Simulation summary

At the rVV10 level, C₂H₆Hg (P2₁/c) (at p = 2 GPa) shows a CBM effective mass of 0.77 m0.